DFT results

Q: What does transition-state theory with Eckart tunneling on PW6B95-D3(BJ)//ωB97X-D3(BJ) give for the gas-phase oxidative addition MoCl4 + NH3 → MoH(NH2)Cl4 (remark: the same calculation in ωB97M-V missed its lab check on rates; needs a change of spin, so may be far slower; may be far slower at low pressure)?
A: The decadic logarithm of the infinite-pressure rate coefficient in cm³ s⁻¹ molecule⁻¹ for the singlet route at 100 °C is -37.2, the decadic logarithm of the infinite-pressure rate coefficient in cm³ s⁻¹ molecule⁻¹ for the singlet route at 200 °C is -32.2, the decadic logarithm of the infinite-pressure rate coefficient in cm³ s⁻¹ molecule⁻¹ for the singlet route at 300 °C is -28.9 and the decadic logarithm of the infinite-pressure rate coefficient in cm³ s⁻¹ molecule⁻¹ for the singlet route at 400 °C is -26.6.

Q: What does DD-r2SCAN give for a P dopant on a Si site (P<sub>Si</sub>) in quartz (SiO<sub>2</sub>) [#154] (lowest-energy configuration for each charge state) (remark: not checked against measurements)?
A: The algebraically smallest eigenvalue of P<sub>ij</sub>, the elastic dipole tensor, in the -1 charge state with E<sub>F</sub> at the valence-band edge (positive if the crystal expands) is -3.9 eV, the intermediate principal value of the elastic dipole tensor (positive = expansive) for charge state -1, Fermi level at the VBM is 2.2 eV and the largest principal value of the elastic dipole tensor in charge state -1 with the Fermi level at the VBM (positive for lattice expansion) is 5.7 eV.

Q: What does r2SCAN + a Boltzmann size-effect model give for CrB-type VB [Cmcm] (averaged over orientations, single crystal with fully diffuse surfaces) (remark: not checked against measurements; its bulk resistivity comes from a calculation that missed its lab check)?
A: The 295 K resistivity of a square nanowire, 5 nm × 5 nm cross-section is 37.9 μΩ-cm, the 295 K resistivity of a square nanowire, 10 nm × 10 nm cross-section is 24.1 μΩ-cm, the 295 K resistivity of a square nanowire, 20 nm × 20 nm cross-section is 17.0 μΩ-cm and the 295 K resistivity of a square nanowire, 50 nm × 50 nm cross-section is 12.8 μΩ-cm.

Q: What does HSE06 on r2SCAN+rVV10 geometries give for polar orthorhombic (Pca21) ZrO2 with Ce on 6.25% of the cation sites ((001) film at -2% biaxial strain, one quasi-random Zr30Ce2O64 cell, uniform polarization reversal through the tetragonal structure) (remark: not checked against measurements)?
A: The energy barrier to polarisation reversal, ΔE<sub>b</sub> is 31.5 meV per formula unit.

Task: estimate the HSE06 ΔSCF on r2SCAN+rVV10 geometries result for a C atom (in CH3; bonded to 3 H, and to Ge of the surface) of reacted AlMe2Cl (split into CH3AlCl (on Ge) and CH3 (on Ge)) on bare Ge(100), with buckled dimers (p(2×2)) (coverage 0.78 per nm²) (remark: its lab check passed, but had no case like this; other products may be lower).
Answer: C 1s BE (vs. E<sub>vac</sub> of the adsorbate-free surface, one-point calibration to experiment) 288.41 eV

Task: estimate the ωB97M-V//ωB97X-D3(BJ) result for the gas-phase dissociation CoCp(PH3)⁻ → Co(PH3) + Cp⁻ (remark: not checked against measurements; a ground state's spin is unsure).
Answer: dissociation energy D_0 2.18 eV

Q: What does transition-state theory on optB88-vdW//r2SCAN+rVV10 give for the reaction Hf(NMe2)4 → Hf(NMe2)3* + NMe2* (Hf(NMe2)4 = tetrakis(dimethylamido)hafnium) at a full inhibitor layer of bis(dimethylamino)dimethylsilane (bound by SiMe2(NMe2)2 + H* → SiC4H12N* + C2H7N; 1.4 per nm²), less one molecule per cell, on Cu<sub>2</sub>O(100) with 5.6 bridging OH/nm² (model of native copper oxide) (1.43 nm² surface unit cell, gas-phase pressure of 10 Pa) (remark: not checked against measurements; from a constrained structure, not a true saddle; with estimated vibrations)?
A: The common logarithm of the forward reaction rate coefficient (per second, from the adsorbed state) at 250 °C is 6.8.

Q: What does B2GP-PLYP-D3(BJ)//ωB97X-D3(BJ) give for gaseous SiHClBr (name: bromochlorosilyl radical) (remark: not checked against measurements)?
A: The ionisation energy (vertical) is 8.76 eV, the E(neutral) − E(anion) with both at the neutral equilibrium geometry is 1.47 eV, the adiabatic electron affinity is 2.37 eV and the vertical detachment energy (VDE) of the anion is 3.09 eV.

Task: estimate the HSE06-D3(BJ)//r2SCAN+rVV10 result for the reaction Si2H6(g) → SiH3* + SiH3* (dissociative adsorption) at the two atoms of one dimer (bare Si and bare Si) on H-terminated Si(001)-(2×1) apart from the reaction site, with one subsurface Sb atom directly below the reaction site (2.36 nm² slab cell) (remark: not checked against measurements).
Answer: adsorption energy of the reactant before it reacts (negative values mean binding) -0.65 eV and energy of reaction, from isolated reactants to product -1.81 eV

Q: What does RPBE on rescaled r2SCAN geometries give for a free-standing (100) nanofilm (thickness 0.39 nm) of Ir [#225] (2 monolayers) (remark: this method missed its lab check on elements' work functions; the relaxation wasn't fully converged)?
A: The work function is 5.54 eV.

Q: What does RPBE + a Boltzmann size-effect model give for LiIr [P-6m2] (averaged over orientations, single crystal with fully diffuse surfaces) (remark: not checked against measurements; its bulk resistivity comes from a calculation that missed its lab check)?
A: The ρ<sub>film</sub> (5 nm, 295 K) is 892 μΩ-cm, the ρ<sub>film</sub> (10 nm, 295 K) is 649 μΩ-cm, the ρ<sub>film</sub> (20 nm, 295 K) is 521 μΩ-cm and the ρ<sub>film</sub> (50 nm, 295 K) is 447 μΩ-cm.

Q: What does HSE06-D3(BJ)//r2SCAN+rVV10 give for the etch step (*AsF)(*F)GaF2 → the surface without it + GaF3(g) (GaF3 leaving; once the site has reacted with 3 F2) on GaAs(110) at zero adsorbate coverage (lateral cell area of 1.35 nm²) (remark: not checked against measurements; the products lie above the transition state; the saddle covers only part of the step)?
A: The reaction barrier is 0.40 eV and the effective activation energy E<sub>a</sub>,eff (largest uphill climb from any state to a later one, desorption included) is 1.51 eV.

Task: estimate the LAK + defect scattering theory result for interstitial Ti in NiSi2 [Fm-3m] (remark: not checked against measurements; the real crystal may never be dilute in its defects).
Answer: residual resistivity per atomic percent in the dilute limit 12.1 μΩ cm per at.%

Q: What does PBE0-D3(BJ)//ωB97X-D3(BJ) give for dissociative electron capture by gaseous GeH(NH<sub>2</sub>) to form the GeH⁻ anion and neutral NH<sub>2</sub> (remark: not checked against measurements)?
A: The 0 K thermochemical limit for the reaction is 2.47 eV.

Task: estimate the RPBE//rev-vdW-DF2 result for the conversion of adsorbed N<sub>2</sub>H<sub>4</sub> and adsorbed bromine into adsorbed NH<sub>2</sub>NH and adsorbed HBr on N/Ti-terminated TiN(100) (remark: freeing the products takes more than this barrier; a lower minimum lies just before the saddle; only an estimate, as no saddle converged; a reactant or product has no intact minimum).
Answer: activation energy E<sub>a</sub> (reference: reactants adsorbed separately) 1.51 eV

Task: estimate the rev-vdW-DF2//r2SCAN+rVV10 result for the reaction Mo(CO)6 → Mo(CO)5* + CO* at a full inhibitor layer of C6H6 (bound by C6H6 → C6H5* + ½ H2; 2.6 per nm²) on clean molybdenum (110) surface (lateral cell area: 1.54 nm²) (remark: not checked against measurements; the inhibitors move aside, over an unknown barrier).
Answer: reaction energy to the adsorbed products, relative to the separated reactants -1.41 eV